Computed values

Crystal & Symmetry & System & Functional & Calculated bandgap energy [eV] & lab value \\
\hline
ordered Si$_{1.5}$Sn$_{0.5}$C & P3m1 & at 2 GPa & LAK & 0.0 & - \\
Mg4CdZnAs4 & Pm & -1% biaxial strain in the (100) plane & HSE06@PBE & 1.0 & - \\
Sr$_6$CGeO$_2$ & Imm2 & - & TPSS & 0.8 & - \\
hexagonal GaN & - & - & rVV10 & 1.5 & band gap = 3.45 eV (wurtzite, 298 K) \\
CaFeF4 & I4/mcm & +2.4% biaxial strain in the (001) plane, other dimensions held & PBEsol & 0.3 & - \\
ordered PbZr$_{0.5}$Ti$_{0.5}$O$_3$ & Imm2 & +4.5% shear strain between [010] and [001] & HSEsol & 3.9 & - \\
Li4CoF7 & F-43m & - & r²SCAN & 0.0 & - \\
ordered AlTe$_{0.375}$Se$_{0.375}$S$_{0.25}$ & P3m1 & - & vdW-DF-cx & 0.7 & - \\